{"compound": "ordered Mg0.5Cd0.5S0.5Se0.5", "space_group": "P3m1", "system": "at 8 gigapascals", "method": "GGA-PBEsol", "remark": "without LO-TO splitting", "highest phonon wavenumber at q = 0 (without LO–TO splitting) [cm-1]": 394}
{"compound": "Lu2PdAg", "space_group": "P4/mmm", "method": "GGA-PBEsol", "N(E) within ~0.2 eV of E_F [states/eV per atom]": 0.656, "mean Fermi velocity ⟨v_F⟩ [10⁵ m/s]": 5.830, "modulus of rigidity (Hill average) [GPa]": 33.97, "Young's modulus E in the Hill approximation [GPa]": 91.17, "elastic stiffness coefficient c11 [GPa]": 130.9, "elastic stiffness coefficient c12 [GPa]": 80.26}
{"compound": "W2RuNi", "space_group": "Pmm2", "method": "HSE", "mean Fermi velocity ⟨v_F⟩ [10⁵ m/s]": 4.374, "modulus of rigidity (Hill average) [GPa]": 99.08, "Young's modulus E in the Hill approximation [GPa]": 268.8, "polycrystalline Poisson's ratio ν (Hill average)": 0.356, "polycrystalline P-wave velocity [km/s]": 5.296, "transverse acoustic velocity v_T in polycrystalline form [km/s]": 2.502}
{"compound": "CuPdScY", "space_group": "F-43m", "method": "GGA-PBEsol", "heat of formation [eV atom⁻¹]": -0.53}